DFT results

Task: estimate the LDA result for monoclinic Zn₂Sn₂AsBi₃ (C2).
Answer: volume 30 Å³/atom

Q: What does LAK give for orthorhombic Zr₂AgIn (Pmmm)?
A: The volume is 22 Å³/atom.